DFT results

decomposition of surface-bound SiCl3N(CH3)2 to SiCl2N(CH3)2* and Cl* on Ru/Si-terminated CsCl-type RuSi (110) | rev-vdW-DF2 (remark: this method missed its lab check) | reaction barrier measured from the adsorbed reactant 0.81 eV | ETS relative to the gas-phase reactant 0.07 eV
monoclinic (P21/c) HfO2 with Sc on 3.12% of the cation sites and H on 1.56% of the anion sites, stress-free, one quasi-random Hf31ScO63H cell | r2SCAN+rVV10 | H effective coordination number 2.9 | average first-shell bond length of H 2.124 angstrom
amorphous In-Ga-O with In:Ga = 1:5, O atom (bonded to 3 Ga at 1.84 to 1.97 Å), pristine structure from quench run 2 | DFT (r2SCAN) (remark: such values missed their lab check; a learned potential made the glass) | ¹⁷O QCC (C_Q) 5.10 MHz | EFG asymmetry parameter η 0.53
the gas-phase dissociative electron attachment e⁻ + SiFCl2Br → SiCl2Br + F⁻ | PBE0-D3(BJ)//ωB97X-D3(BJ) (remark: not checked against measurements) | 0 K thermochemical limit for the reaction 3.03 eV
wurtzite BeO with Zn on 4.17% of the cation sites, stress-free, one quasi-random Be46Zn2O48 cell, single domain | DFT-LDA (remark: not checked against measurements) | e33 0.49 C m⁻² | e31 -0.28 C m⁻² | e15 -0.14 C m⁻² | e31,eff of a substrate-clamped thin film -0.39 C m⁻²
reaction 2 IrSi(s) + IrCp(CO)2(g) → Ir3Si(s) + SiO2(s) + 23/4 C(s) + 5/4 CH4(g) | r2SCAN+rVV10//rev-vdW-DF2 (remark: this method missed its lab check, putting depositions too far uphill) | ΔE_rxn (electronic) -7.84 eV | Gibbs reaction energy at 200 °C, all gases at 1 bar each -7.29 eV | Gibbs reaction energy at 300 °C, all gases at 1 bar each -7.19 eV | Gibbs reaction energy at 400 °C, all gases at 1 bar each -7.07 eV
dissociation of adsorbed C2H2 into 2 adsorbed CH on Pt(111) | harmonic transition-state theory on optB88-vdW//rev-vdW-DF2 (remark: the same calculation in rev-vdW-DF2 missed its lab check on barriers; no saddle, as the path falls straight to the products) | lg(k_fwd/s⁻¹) at 200 °C 3.0 | lg(k_fwd/s⁻¹) at 300 °C 4.7 | lg(k_fwd/s⁻¹) at 400 °C 5.9 | log10 kb (s⁻¹ per site, unit coverages) at 300 °C -0.9 | log10 γ at 300 °C, γ = reaction probability per gas-surface collision 0.0
amorphous In-Ga-Zn oxide (In:Ga:Zn = 5:1:6), In atom (bonded to 5 O at 2.06 to 2.22 Å), defect-free, quenched sample 1 | LAK on r2SCAN geometries (remark: such values missed their lab check, which had only other elements; a learned potential made the glass) | C_Q (e²qQ/h) of ¹¹⁵In -236 MHz
amorphous SiO2 with an OH coverage of 4.1 nm⁻², etch step (*O)2SiF(OH) + HF(g) + HF(g) → (*O)SiF2(OH) + *OH + HF(g) (HF breaking the Si-O back bond, with a second HF as the proton's relay), initial Si site coordination: 1 F at 1.59 Å + 3 O at 1.59/1.61/1.63 Å, A_cell = 1.45 nm² | r2SCAN+rVV10 (remark: this method missed its lab check on barriers; a better way to the gas may need less; one patch of a glass that a learned potential made; one site of one small amorphous model; the reference surface relaxed to a lower form; the surface is metastable, as it has a lower form) | overall activation barrier including product desorption (maximum energy increase from any state to a subsequent one) 0.91 eV
t-ZrO2:In (P42/nmc) with 6.25% In on the cation sublattice and 1.56% charge-compensating V_O on the O sublattice, on a (111) polar-phase template at -2% epitaxial strain, in its own energetically favored orientation, one Zr30In2O63 quasirandom configuration | r2SCAN+rVV10 | mass density 6.148 g/cm3 | ω_eff of the polar phonons 222 1/cm
reaction of H2O2 with Al(OH)F(H2O)–OAl(OH)2(H2O) (model compound for Al2O3) in water that cleaves the Al–O linkage but not the reagent's O–O bond, pathway with the entering group first bound to the metal, at 1 M etchant with 3 more explicit waters | r2SCAN-D4/SMD//B3LYP-D4 (remark: this method missed its lab check; the metal has fewer neighbors than in many solids, so may react far more easily than its film; the metal may hold too few waters; ωB97M-V's barriers on metals are below measured ones; forms with a further bridge, which can be much lower, were left out) | ΔG‡ at 25 °C (maximum rise in G from the reactants or any prior minimum) 40.3 kJ/mol | common logarithm of the transition-state theory (TST) rate per bond per second in 1 molar etchant at 25 °C 5.7
cation–anion co-doped tetragonal Hf0.5Zr0.5O2 (P42/nmc) with Nb on 6.25% of cation sites and N on 3.12% of anion sites, relaxed lattice parameters and positions (zero stress), one Hf15Zr15Nb2O62N2 SQS, no configurational averaging | r2SCAN+rVV10 (remark: not checked against measurements) | isotropic aggregate bulk modulus, (KV + KR)/2 152 GPa | Hill average of the shear modulus, μH 53 GPa